Simulation summary

r2SCAN with HSE06 band edges gives Cu on Zr's site in monoclinic ZrO2 (P21/c) (in the growth that favours it most, with chemical potentials relative to the elements of -0.47 eV for Cu and -9.04 eV for Zr) (remark: not checked against measurements) a ΔEf(q = +3) with the Fermi energy at the VBM of 1.56 eV, a ΔEf(q = +2) with the Fermi energy at the VBM of 1.90 eV, a ΔEf(q = +1) with the Fermi energy at the VBM of 2.62 eV, a ΔEf(q = 0) with the Fermi energy at the VBM of 4.23 eV, a ΔEf(q = -1) with the Fermi energy at the VBM of 4.54 eV and a ΔEf(q = -2) with the Fermi energy at the VBM of 6.43 eV. r2SCAN with HSE06 band edges + a hydrogenic model with r2SCAN's band mass predicts that interstitial magnesium in bixbyite In2O3 (at the chemical-potential limit giving the lowest formation energy, Δμ(Mg) = -2.87 eV (elemental reference)) (remark: a lower state may be missing; not checked against measurements) has a ΔEf(q = +1) with the Fermi energy at the VBM of -0.47 eV and a ΔEf(q = 0) with the Fermi energy at the VBM of 2.11 eV. r2SCAN with HSE06 band edges gives interstitial lithium in Ta3N5 (Cmcm) (with the chemical potential of lithium at -1.85 eV with respect to the elemental reference phase) (remark: a lower state may be missing; not checked against measurements) a ΔEf(q = +1) with the Fermi energy at the VBM of -1.33 eV and a defect formation energy with EF halfway between the VBM and CBM of -0.20 eV. r2SCAN with HSE06 band edges predicts that interstitial phosphorus in cubic Sc2O3 (Ia-3) (at the chemical-potential limit giving the lowest formation energy, Δμ(P) = 0 eV (elemental reference)) (remark: a lower state may be missing; an unsure finite-size correction; not checked against measurements) has a ΔEf(q = +5) with the Fermi energy at the VBM of -9.53 eV, a ΔEf(q = +4) with the Fermi energy at the VBM of -6.60 eV, a ΔEf(q = +3) with the Fermi energy at the VBM of -5.06 eV and a defect formation energy with EF halfway between the VBM and CBM of 3.48 eV. r2SCAN with HSE06 band edges gives Au on Ga's site in beta-Ga2O3 (C2/m) (on the 4i site with 6 O neighbours at a mean 2.00 Å, in the growth that favours it most, with chemical potentials relative to the elements of 0 eV for Au and -3.57 eV for Ga) (remark: not checked against measurements) a ΔEf(q = +2) with the Fermi energy at the VBM of -0.58 eV, a ΔEf(q = +1) with the Fermi energy at the VBM of 0.88 eV, a ΔEf(q = 0) with the Fermi energy at the VBM of 3.14 eV, a ΔEf(q = -1) with the Fermi energy at the VBM of 6.42 eV, a ΔEf(q = -2) with the Fermi energy at the VBM of 9.98 eV and a defect formation energy with EF halfway between the VBM and CBM of 2.98 eV. r2SCAN+rVV10 with HSE06 band edges + a hydrogenic model with r2SCAN's band mass gives hafnium on the indium site in zincblende InAs (F-43m) (best-case growth conditions for incorporation, μ_Hf = -2.06 eV and μ_In = -0.44 eV with the elemental standard states as zero) (remark: not checked against measurements) a ΔEf(q = 0) with the Fermi energy at the VBM of 1.37 eV. r2SCAN with HSE06 band edges predicts that arsenic on the aluminum site in ordered Sc0.125Al0.875N (Cm) (ordered alloy, 2a site coordinated by 4 N at an average distance of 1.91 Å, under the growth conditions most favorable for this defect, Δμ_As = 0 eV and Δμ_Al = -2.23 eV relative to the elemental phases) (remark: the host itself is unstable; the chemical potentials are unsure; not checked against measurements) has a ΔEf(q = +2) with the Fermi energy at the VBM of -2.26 eV, a ΔEf(q = +1) with the Fermi energy at the VBM of 0.91 eV, a ΔEf(q = 0) with the Fermi energy at the VBM of 3.69 eV, a ΔEf(q = -1) with the Fermi energy at the VBM of 8.02 eV, a ΔEf(q = -2) with the Fermi energy at the VBM of 12.21 eV and a defect formation energy with EF halfway between the VBM and CBM of 3.09 eV. HSE06 hybrid DFT predicts that Al on C's site in 3C-SiC (F-43m) (with the pure elements as reservoirs) (remark: an unsure finite-size correction; not checked against measurements) has a ΔEf(q = +5) with the Fermi energy at the VBM of 4.31 eV. r2SCAN with HSE06 band edges gives scandium on the aluminum site in cubic AlAs (best-case growth conditions for incorporation, μ_Sc = -3.19 eV and μ_Al = -1.25 eV with the elemental standard states as zero) (remark: the defect may not keep this charge in a larger cell; not checked against measurements) a ΔEf(q = -1) with the Fermi energy at the VBM of 4.06 eV. r2SCAN+rVV10 with HSE06 band edges gives chromium on the molybdenum site in 3R-MoS2 (best-case growth conditions for incorporation, μ_Cr = -2.66 eV and μ_Mo = -2.97 eV with the elemental standard states as zero) (remark: not checked against measurements) a ΔEf(q = 0) with the Fermi energy at the VBM of 0.84 eV, a ΔEf(q = -1) with the Fermi energy at the VBM of 1.89 eV, a ΔEf(q = -2) with the Fermi energy at the VBM of 3.47 eV and a defect formation energy with EF halfway between the VBM and CBM of 0.84 eV. r2SCAN with HSE06 band edges gives tin on the gallium site in zincblende GaAs (best-case growth conditions for incorporation, μ_Sn = -0.14 eV and μ_Ga = -0.9 eV with the elemental standard states as zero) (remark: not checked against measurements) a ΔEf(q = +1) with the Fermi energy at the VBM of -0.40 eV, a ΔEf(q = -1) with the Fermi energy at the VBM of 3.09 eV and a defect formation energy with EF halfway between the VBM and CBM of 0.27 eV. r2SCAN with HSE06 band edges predicts that interstitial oxygen in CuAu-I Ga0.5Al0.5As (alloy with ordered site occupancies, growth conditions best suited to forming the defect, μ_O − μ_O(elemental) = -4.68 eV) (remark: a lower state may be missing; not checked against measurements) has a ΔEf(q = 0) with the Fermi energy at the VBM of 3.15 eV, a ΔEf(q = -1) with the Fermi energy at the VBM of 5.02 eV, a ΔEf(q = -2) with the Fermi energy at the VBM of 5.35 eV and a defect formation energy with EF halfway between the VBM and CBM of 3.15 eV.